Computed values

[r2SCAN+rVV10] Ba2CaBr6 (space group I4/m): net spin moment = 0.00 μB per atom